V_O near the a-HfO2/a-SiO2 interface, 0.8 Å into the amorphous SiO2 from interface 1, total charge 0, reaction: the O vacancy + H2 → 2 H on its cations | HSE06 + transition-state theory with a kT/h prefactor (remark: one path at one site in one model; the bonds that change differ from those named; may include a change elsewhere in the stack; not checked against measurements) | log₁₀ of the forward reaction rate (s⁻¹) including zero-point energy at 125 °C -22.7 | log₁₀ of the forward reaction rate (s⁻¹) including zero-point energy at 400 °C -7.9 | log10 of the ZPE-corrected reverse rate constant in s⁻¹ at 125 °C -9.5 | log10 of the ZPE-corrected reverse rate constant in s⁻¹ at 400 °C -0.1
cubic zinc-blende ZnO with 75% of the cations substituted by Mg, stress-free, one quasi-random Mg36Zn12O48 cell | r2SCAN (remark: the same calculation in HSE06 missed its lab check) | calculated band gap (counting any defect levels) 3.12 eV
H interstitial at a (101) twin boundary in C54-phase TiSi2, 1.24 solute atoms per nm², with a the shortest axis and c the longest | RPBE (remark: not checked against measurements; the solute's site lies off the boundary plane) | segregation energy from the same sort of site in bulk TiSi2 (negative if bound) at the most stable site 0.08 eV
wurtzite GaN co-doped with Zn (6.25% of cation sites) and Mo (2.08% of cation sites), stress-free, one quasi-random Ga44Zn3MoN48 cell | r2SCAN+rVV10 (remark: not checked against measurements) | c-axis longitudinal acoustic velocity with piezoelectric stiffening 7.88 km s⁻¹
α-cristobalite SiO2(101) surface with a single-silanol density of 4.9 nm⁻², reaction O-[C3H9Si]* + Ru(EtCp)2 → O-Ru(EtCp)* + [C3H9Si]EtCp (Ru(EtCp)2 = bis(ethylcyclopentadienyl)ruthenium) at a full inhibitor layer of (dimethylamino)trimethylsilane (bound by SiMe3(NMe2) + H* → SiC3H9* + C2H7N; 2.5 per nm²), less one molecule per cell,, 1.63 nm² cell, gas at 10 Pa | transition-state theory on HSE06-D3(BJ)//r2SCAN+rVV10 (remark: not checked against measurements; a higher saddle may lie on the way; from a constrained structure, not a true saddle; with estimated vibrations) | log k (base 10, k in s⁻¹) for the surface reaction from the adsorbed state at 250 °C -26.6
reactant complex (RC) for the abstraction HfF4(g) + SiH3(g) → HfF3(g) + SiH3F(g), doublet | ωB97X-D3(BJ) | distance between the Hf and F atoms whose bond is broken in the reaction 1.92 Å | Mayer bond order of the Hf–F bond broken in the reaction 0.95 | r(Si–F) for the bond made in the reaction 3.27 Å | Si–F Mayer BO (bond made in the reaction) 0.00
clean surface of InGaZnO4 in the amorphous phase, surface Zn atom (bonded to 3 O, and to O of the adsorbate; 1.6 Å below the adsorbate-free surface's top heavy atom) beside intact adsorbed W(CO)6, coverage 0.86 per nm² | r2SCAN+rVV10 (remark: one small patch, and a learned potential made the glass; a bond of the surface opens) | smallest bond length d(Zn–O) 1.91 Å | longest Zn–O bond length 2.03 Å | r(Zn_surf–O_ads) 2.05 Å
the gas-phase ion-pair formation e⁻ + Ga(acac) → Ga⁺ + acac⁻ + e⁻, acac: acetylacetonato | ωB97M-V//ωB97X-D3(BJ) (remark: not checked against measurements) | E_th (thermochemical, 0 K) 7.49 eV
Cu2O(100) model of the Cu native oxide, with 5.6 bridging OH sites per nm², MoCl5 adsorbed on a full inhibitor layer of ethanol (bound by EtOH + OH* → C2H5O* + H2O; 5.6 per nm²), less one molecule per cell,, 1.43 nm² cell | r2SCAN+rVV10 | nearest-neighbour distance from the molecule's Cl to surface Cu 2.57 Å | nearest-neighbour distance from the molecule's Mo to surface O 2.26 Å | z-position of the precursor Mo relative to the top heavy atom of the undisturbed layer 0.1 Å | Bader charge of the adsorbate -0.89 e
wurtzite ZnO, Fe_Zn, charge +1, spin 5/2, about C3v symmetry | PBEsol on HSE06 geometries | integrated spin density summed over all Fe sites 3.94 electrons | integrated spin density summed over all O sites 0.93 electrons | integrated spin density summed over all Zn sites 0.14 electrons
m-HfO2, B_Hf, charge +1, spin 1, about C1 symmetry, nucleus: Hf with 7 O at 2.02 to 2.34 Å, 4.03 Å from the atom with the most spin | r2SCAN on HSE06 geometries (remark: a lower, rearranged state exists) | net spin within the atom's Voronoi cell -0.014 electrons
(2×2)-O/Ru(0001) (0.25 ML, hcp hollow), surface O atom (bonded to 2 Ru, and to Si of the adsorbate; 0.6 Å above the adsorbate-free surface's top heavy atom) beside intact adsorbed SiCl2, coverage 0.99 per nm² | r2SCAN on r2SCAN+rVV10 geometries (remark: a bond of the surface opens) | Bader atomic charge q(O) in the electronic ground state -1.31 e | QTAIM charge of O in the presence of the core hole, including the hole's charge -0.87 e
fragmentation of adsorbed Rh(CH2CHCH2) into one Rh adatom and adsorbed CH2CHCH2 on Rh(111) already carrying 11.9 O adatoms per square nanometer, 1.01 nm² cell | RPBE//rev-vdW-DF2 (remark: the barrier may be too high, as the path starts above the reactants' lowest state; the layer rearranges into a higher form than its reference, and a lower one may exist) | transition-state energy relative to that on the clean surface, both referenced to the gas phase 1.94 eV
initially bare Cu(111), after adsorbing 13.7 F per nm², reaction 1/2 F2(g) → F(surface), 0.66 nm² cell | rev-vdW-DF2//r2SCAN+rVV10 (remark: r2SCAN+rVV10 missed its lab check; a rebuilt layer, which a real surface needn't reach) | avg. reaction energy, zero to current coverage -2.60 eV | incremental reaction energy, averaged from 9.1 per nm² up to this coverage -2.35 eV
the aqueous reaction H2O2 + SiF2(OH)(SiH3) → H2O + SiF2(OH)(OSiH3), undissociated molecules at 1 mol/L in pure water, no explicit solvent | LC-ωPBE-D3(BJ)/SMD//B3LYP-D4 (remark: checked against only a few measurements) | reaction Gibbs energy Δ_rG at 25 °C -526.9 kJ/mol
monoclinic (P21/c) ZrO2 with Ge on 6.25% of the cation sites and uncompensated vacancies on 3.12% of the O sites, stress-free, one quasi-random Zr30Ge2O62 cell | r2SCAN+rVV10 (remark: not checked against measurements) | short lattice constant of the pseudocubic cell 5.136 Å | intermediate pseudocubic lattice parameter 5.207 Å | largest pseudocubic lattice parameter 5.323 Å
an In vacancy with added H near the interface of amorphous HfO2 on amorphous In3GaZn2O8, 3.2 Å into the amorphous In3GaZn2O8 from interface 1 | HSE06 (remark: one site in one model; includes a wider rearrangement of the stack; a broken-symmetry spin state; not checked against measurements) | detachment energy of hydrogen as a free atom, with the charge state staying at +2 4.90 eV | energy gain on capture of a free H atom (positive if bound), Fermi level at the a-In3GaZn2O8 valence band maximum 4.90 eV
Ge(100)-(2×1), with one OH and one H on each dimer, and every OH on the same side of the row, band of the bend of OH bonded to Ge (4 modes per cell), 1.3 nm² cell | PBEsol (remark: not checked against measurements; rough, from few k-points) | absolute IR intensity A per cell (E ∥ surface, both directions summed) 990 km/mol
(2×1)-reconstructed Si(100) surface with each dimer atom capped by a single H, band of the bend of SiH bonded to three Si (8 modes per cell) at the reacting site after the step Si-H* + MoCl5 → Si-MoCl4* + HCl, 1.2 nm² cell | rev-vdW-DF2 (remark: the product may have lower forms) | intensity-weighted average harmonic wavenumber 598 cm⁻¹
elementary step SiHI* → SiH* + I* at the Co/Si-terminated (100) surface of CoSi | harmonic transition-state theory on rev-vdW-DF2 (remark: this method missed its lab check on barriers) | log10 of the reverse rate constant in s⁻¹ at 300 °C, per site at unit coverages 11.5
rearranged form of amorphous Si3N4 with NH2 and NH, one impact of a neutral 25 eV Ar atom, incident along the normal, on a line that passes 1.12 Å from N 4.2 Å below the top and 0.41 Å from Si 5.2 Å below the top, slab at 0 K, depths below the host's highest atom, negative above it | r2SCAN molecular dynamics (remark: the total energy wasn't well conserved; one trajectory, not a mean; a learned potential made the glass) | potential energy change at 37.5 fs 6.22 eV | potential energy change at 41.9 fs 8.37 eV | potential energy change at 71.9 fs 13.81 eV | potential energy change at 127.4 fs 10.29 eV | potential energy change at 184.4 fs 9.20 eV | potential energy change at 233.9 fs 5.99 eV
clean anatase TiO2(101), C atom (in C2H6N; bonded to 3 H and N; one of 2 alike) of the adsorbed product of the step SiMe3(NMe2) → SiMe3* + NMe2*, coverage 0.86 per nm² | PBEsol ΔSCF on r2SCAN+rVV10 geometries (remark: not checked against measurements; the product may have lower forms) | XPS chemical shift of C 1s with respect to C bonded to 3 H and one N in gaseous (dimethylamino)trimethylsilane -0.64 eV
Br-atom loss on electron ionization of gaseous NbBr4 (products: NbBr3⁺ + Br + 2 e⁻) | r2SCAN-D4//ωB97X-D3(BJ) (remark: not checked against measurements) | E_th (thermochemical, 0 K) 11.25 eV
gaseous c-C4H3F5, name: 1,1,2,2,3-pentafluorocyclobutane | binary-encounter-Bethe (BEB) theory on Hartree-Fock orbitals with an ωB97M-V threshold (remark: not checked against measurements) | electron energy at the peak of the ionisation cross section 112 eV